orthorhombic BaSbTe2F [Pmn2_1, No. 31] by r2SCAN+rVV10 => density 5.70 g/cm³, signed distance to the hull of all other phases (positive above) 27 meV/atom, atomization energy per atom 3.92 eV atom⁻¹
Cs2SnP2 [Ibam] by r2SCAN, of the electrons alone, at long wavelengths => optical birefringence 0.481, refr. index 2.309